Computed values

Formula, Space group, System, Theory, Remark, Result, expt.
GaInSeTe, P-6m2, -, MACE-MPA-0+D3(BJ) (machine-learned potential), -, elastic constant C44 12.96 GPa; isotropic Poisson ratio (VRH) 0.263, -
Bi3Al7As2Sb2, R3m, -, PET-MAD-S 1.6 (machine-learned potential), -, elastic constant C44 26.55 GPa; isotropic Poisson ratio (VRH) 0.266; polycrystalline longitudinal elastic wave velocity v_l 4.250 km s⁻¹; v_t (polycrystal) 2.401 km s⁻¹; Debye characteristic temperature from elastic data 259.6 K, -
Nb3Ta4, P6/mmm, -, PET-MAD-S 1.6 (machine-learned potential), -, elastic constant C44 40.28 GPa; isotropic Poisson ratio (VRH) 0.336; polycrystalline longitudinal elastic wave velocity v_l 4.218 km s⁻¹; v_t (polycrystal) 2.098 km s⁻¹; Debye characteristic temperature from elastic data 265.6 K, -
TiZrGe2Se2, P4mm, on the lattice of ZrTiSi2Se2, PET-MAD-S 1.6 (machine-learned potential), -, elastic constant C44 80.36 GPa; isotropic Poisson ratio (VRH) 0.228; polycrystalline longitudinal elastic wave velocity v_l 5.039 km s⁻¹; v_t (polycrystal) 2.993 km s⁻¹; Debye characteristic temperature from elastic data 378.9 K, -
Sn2Os, Fmmm, -, SevenNet-0 (machine-learned potential), -, elastic constant C44 11.18 GPa; highest Γ-point phonon frequency of the simulation cell 171.3 cm-1; isotropic Poisson ratio (VRH) 0.412; polycrystalline longitudinal elastic wave velocity v_l 3.512 km s⁻¹; v_t (polycrystal) 1.359 km s⁻¹; Debye characteristic temperature from elastic data 167.8 K, -
Ni6PtCo, P-6m2, -, PET-OMat-S (machine-learned potential), -, elastic constant C44 57.74 GPa; isotropic Poisson ratio (VRH) 0.329; polycrystalline longitudinal elastic wave velocity v_l 5.309 km s⁻¹; v_t (polycrystal) 2.680 km s⁻¹; Debye characteristic temperature from elastic data 396.0 K, -
Mn6C, P-31m, -, HSEsol, -, elastic constant C44 200.9 GPa; isotropic Poisson ratio (VRH) 0.274; polycrystalline longitudinal elastic wave velocity v_l 8.444 km s⁻¹; v_t (polycrystal) 4.713 km s⁻¹; Debye characteristic temperature from elastic data 741.7 K, -
AlB6As7, R3, -, PET-OMat-S (machine-learned potential), -, elastic constant C44 84.72 GPa; isotropic Poisson ratio (VRH) 0.179; Vickers hardness H_V from an empirical formula 14.11 GPa; polycrystalline longitudinal elastic wave velocity v_l 7.049 km s⁻¹; v_t (polycrystal) 4.410 km s⁻¹; Debye characteristic temperature from elastic data 583.7 K, -
LuSbO4, I4_1/amd, on the lattice of LuVO4, r2SCAN, -, elastic constant C44 51.27 GPa; isotropic Poisson ratio (VRH) 0.397; polycrystalline longitudinal elastic wave velocity v_l 6.111 km s⁻¹; v_t (polycrystal) 2.529 km s⁻¹; Debye characteristic temperature from elastic data 363.9 K, -
Bi3Ag4Ca4Sb, I4mm, -, PET-OMAD-S (machine-learned potential), -, elastic constant C44 17.18 GPa; isotropic Poisson ratio (VRH) 0.300; polycrystalline longitudinal elastic wave velocity v_l 3.162 km s⁻¹; v_t (polycrystal) 1.688 km s⁻¹; Debye characteristic temperature from elastic data 190.5 K, -
LaMg2Sr, Fm-3m, -, PBEsol, -, elastic constant C44 29.09 GPa; isotropic Poisson ratio (VRH) 0.242; polycrystalline longitudinal elastic wave velocity v_l 3.864 km s⁻¹; v_t (polycrystal) 2.255 km s⁻¹; Debye characteristic temperature from elastic data 233.6 K, -
NiPd2CoFe4, I4/mmm, -, PBEsol, -, elastic constant C44 126.9 GPa; isotropic Poisson ratio (VRH) 0.310; polycrystalline longitudinal elastic wave velocity v_l 5.846 km s⁻¹; v_t (polycrystal) 3.064 km s⁻¹; Debye characteristic temperature from elastic data 445.1 K, -
Mg4IrPtIn2, P-6m2, -, MACE-MPA-0 (machine-learned potential), -, elastic constant C44 26.23 GPa; isotropic Poisson ratio (VRH) 0.350; polycrystalline longitudinal elastic wave velocity v_l 3.948 km s⁻¹; v_t (polycrystal) 1.898 km s⁻¹; Debye characteristic temperature from elastic data 234.1 K, -
Al5Mn2V, I4/mmm, -, SevenNet-l3i5 (machine-learned potential), -, elastic constant C44 61.16 GPa; isotropic Poisson ratio (VRH) 0.337; polycrystalline longitudinal elastic wave velocity v_l 6.351 km s⁻¹; v_t (polycrystal) 3.150 km s⁻¹; Debye characteristic temperature from elastic data 438.4 K, -
Al3Ta5, I4/mcm, -, PET-MAD-S 1.6 (machine-learned potential), -, elastic constant C44 56.02 GPa; isotropic Poisson ratio (VRH) 0.290; polycrystalline longitudinal elastic wave velocity v_l 4.803 km s⁻¹; v_t (polycrystal) 2.610 km s⁻¹; Debye characteristic temperature from elastic data 338.0 K, -
CuNi2Rh4Co, P4mm, -, r2SCAN, doubtful, elastic constant C44 134.2 GPa; isotropic Poisson ratio (VRH) 0.318; polycrystalline longitudinal elastic wave velocity v_l 5.618 km s⁻¹; v_t (polycrystal) 2.902 km s⁻¹; Debye characteristic temperature from elastic data 415.7 K, -
Ru2V2Ti2NbZr, P-4m2, -, PET-OMat-S (machine-learned potential), -, elastic constant C44 46.75 GPa; highest Γ-point phonon frequency of the simulation cell 240.9 cm-1; isotropic Poisson ratio (VRH) 0.336; polycrystalline longitudinal elastic wave velocity v_l 5.369 km s⁻¹; v_t (polycrystal) 2.665 km s⁻¹; Debye characteristic temperature from elastic data 353.1 K, -
In4Co2Y3, P-6, -, PET-OMat-S (machine-learned potential), -, elastic constant C44 54.28 GPa; isotropic Poisson ratio (VRH) 0.285; polycrystalline longitudinal elastic wave velocity v_l 4.114 km s⁻¹; v_t (polycrystal) 2.257 km s⁻¹; Debye characteristic temperature from elastic data 267.9 K, -
Mg3Cd3Se4Te2, P3m1, -, PET-OMAD-S+D3(BJ) (machine-learned potential), -, elastic constant C44 9.73 GPa; isotropic Poisson ratio (VRH) 0.388; polycrystalline longitudinal elastic wave velocity v_l 3.619 km s⁻¹; v_t (polycrystal) 1.546 km s⁻¹; Debye characteristic temperature from elastic data 170.8 K, -
Ca2Ba2As2O, I4/mmm, -, MACE-MPA-0 (machine-learned potential), -, elastic constant C44 22.52 GPa; isotropic Poisson ratio (VRH) 0.209; polycrystalline longitudinal elastic wave velocity v_l 4.161 km s⁻¹; v_t (polycrystal) 2.524 km s⁻¹; Debye characteristic temperature from elastic data 274.5 K, -
Ir2Sc4Mg, R-3m, -, MACE-MPA-0 (machine-learned potential), -, elastic constant C44 36.75 GPa; isotropic Poisson ratio (VRH) 0.398; polycrystalline longitudinal elastic wave velocity v_l 4.180 km s⁻¹; v_t (polycrystal) 1.723 km s⁻¹; Debye characteristic temperature from elastic data 214.5 K, -
Co3PtCu3, R3m, -, EAM (force field), -, elastic constant C44 46.55 GPa; isotropic Poisson ratio (VRH) 0.341; polycrystalline longitudinal elastic wave velocity v_l 4.394 km s⁻¹; v_t (polycrystal) 2.157 km s⁻¹; Debye characteristic temperature from elastic data 315.7 K, -
TiV4C5, R-3m, -, PET-OMat-S (machine-learned potential), -, elastic constant C44 216.1 GPa; isotropic Poisson ratio (VRH) 0.217; polycrystalline longitudinal elastic wave velocity v_l 9.953 km s⁻¹; v_t (polycrystal) 5.983 km s⁻¹; Debye characteristic temperature from elastic data 939.9 K, -
Co6ZrGe4Si2, P-6m2, -, PET-OMat-S (machine-learned potential), -, elastic constant C44 84.36 GPa; isotropic Poisson ratio (VRH) 0.259; polycrystalline longitudinal elastic wave velocity v_l 6.332 km s⁻¹; v_t (polycrystal) 3.614 km s⁻¹; Debye characteristic temperature from elastic data 510.4 K, -
InAs, P63mc, on the lattice of InSb, PET-OMat-S+D3(BJ) (machine-learned potential), -, elastic constant C44 19.38 GPa; isotropic Poisson ratio (VRH) 0.059; polycrystalline longitudinal elastic wave velocity v_l 3.201 km s⁻¹; v_t (polycrystal) 2.191 km s⁻¹; Debye characteristic temperature from elastic data 216.9 K, "unstrained InAs (F-43m): Poisson's ratio = 0.3, longitudinal speed of sound = 4.35 km/s, transverse speed of sound = 2.35 km/s, Debye temperature = 249 K (bulk value)"
Ni3Ta, P6_3/mmc, -, SevenNet-0 (machine-learned potential), -, elastic constant C44 27.01 GPa; isotropic Poisson ratio (VRH) 0.423; polycrystalline longitudinal elastic wave velocity v_l 4.804 km s⁻¹; v_t (polycrystal) 1.752 km s⁻¹; Debye characteristic temperature from elastic data 256.9 K, -
In3AgSb2Te2, P-4m2, -, PET-MAD-S 1.6 (machine-learned potential), -, elastic constant C44 18.04 GPa; isotropic Poisson ratio (VRH) 0.343; polycrystalline longitudinal elastic wave velocity v_l 3.293 km s⁻¹; v_t (polycrystal) 1.608 km s⁻¹; Debye characteristic temperature from elastic data 165.2 K, -
Ni7Au2, P-31m, -, MACE-MPA-0 (machine-learned potential), -, elastic constant C44 59.84 GPa; isotropic Poisson ratio (VRH) 0.334; polycrystalline longitudinal elastic wave velocity v_l 4.702 km s⁻¹; v_t (polycrystal) 2.349 km s⁻¹; Debye characteristic temperature from elastic data 336.6 K, -
Mo3W2Ta, I4/mmm, -, PET-MAD-S 1.6 (machine-learned potential), -, elastic constant C44 95.62 GPa; isotropic Poisson ratio (VRH) 0.301; polycrystalline longitudinal elastic wave velocity v_l 4.871 km s⁻¹; v_t (polycrystal) 2.600 km s⁻¹; Debye characteristic temperature from elastic data 342.1 K, -
PdSr3Ba, I4mm, -, PET-MAD-S 1.6 (machine-learned potential), -, elastic constant C44 8.38 GPa; isotropic Poisson ratio (VRH) 0.234; polycrystalline longitudinal elastic wave velocity v_l 2.723 km s⁻¹; v_t (polycrystal) 1.605 km s⁻¹; Debye characteristic temperature from elastic data 146.6 K, -
PbAl2GaLa2, P-6m2, -, PET-MAD-S 1.6 (machine-learned potential), -, elastic constant C44 42.22 GPa; isotropic Poisson ratio (VRH) 0.279; polycrystalline longitudinal elastic wave velocity v_l 4.195 km s⁻¹; v_t (polycrystal) 2.322 km s⁻¹; Debye characteristic temperature from elastic data 260.3 K, -
MoBaSbO6, P-31c, -, PET-OMat-S (machine-learned potential), -, elastic constant C44 31.97 GPa; isotropic Poisson ratio (VRH) 0.330; polycrystalline longitudinal elastic wave velocity v_l 5.009 km s⁻¹; v_t (polycrystal) 2.525 km s⁻¹; Debye characteristic temperature from elastic data 332.6 K, -